DFT results

MgAg2SnTe3Se (space group Cm) / SevenNet-l3i5 (machine-learned potential) / average volume per atom: 32.9 A^3/atom
In2AuCoSb2 (space group R-3m) / PBEsol / average volume per atom: 21.9 A^3/atom
Ca2LaYAl4Si4 (space group C2/m) / LDA / average volume per atom: 20.7 A^3/atom
RbO8 (space group C2/m) / PBEsol / average volume per atom: 13.9 A^3/atom
MnFe5Ni6 (space group C2/m) / PBEsol / average volume per atom: 10.8 A^3/atom
AgZn2AlSe4 (space group Fmm2) / r2SCAN / average volume per atom: 23.6 A^3/atom
Ni2AgCuIn2 (space group P3m1) / MACE-MPA-0 (machine-learned potential) / average volume per atom: 15.6 A^3/atom
Ca4SnGeTe6 (space group C2/m) / vdW-DF2 / average volume per atom: 34.7 A^3/atom
SrCaTe4 (space group P4/nbm) / PET-MAD-S 1.6 (machine-learned potential) / average volume per atom: 33.2 A^3/atom
ScPd7As2 (space group I4/mmm) / r2SCAN / average volume per atom: 16.3 A^3/atom
Sr2Cu2Zn (space group Immm) / PET-OMat-S (machine-learned potential) / average volume per atom: 25.4 A^3/atom
ordered Si0.75Ge0.25S2 (space group P1) / PET-MAD-S 1.6+D3(BJ) (machine-learned potential) / average volume per atom: 23.3 A^3/atom
Be2Sn2P3Bi (space group P1) / r2SCAN / average volume per atom: 22.2 A^3/atom
ZnCd3SSeTe2 (space group Pm) / Stillinger-Weber (force field) / average volume per atom: 28.5 A^3/atom
Ti2Ge (space group P63/mmc) / r2SCAN / average volume per atom: 15.6 A^3/atom
RhPdAs (space group P4/nmm) / PET-OMat-S (machine-learned potential) / average volume per atom: 15.9 A^3/atom
Ca6Pt5Ag (space group Cmmm) / PBEsol / average volume per atom: 20.8 A^3/atom
Co3CuAl2 (space group P4mm) / r2SCAN / average volume per atom: 11.7 A^3/atom
In3AlGaP5 (space group C222_1) / HSE06 / average volume per atom: 23.4 A^3/atom
CoAu5 (space group P4/mmm) / PBEsol / average volume per atom: 16.0 A^3/atom
Sr2AgO2Br (space group R-3m) / PET-OMat-S (machine-learned potential) / average volume per atom: 23.9 A^3/atom
Au3CuIn2Sn6 (space group P-3m1) / PET-MAD-S 1.6 (machine-learned potential) / average volume per atom: 24.1 A^3/atom
Cs2TeCl4Br2 (space group I4/mmm) / rev-vdW-DF2 / average volume per atom: 33.6 A^3/atom
SnCSi6 (space group I2_12_12_1) / PBEsol / average volume per atom: 18.2 A^3/atom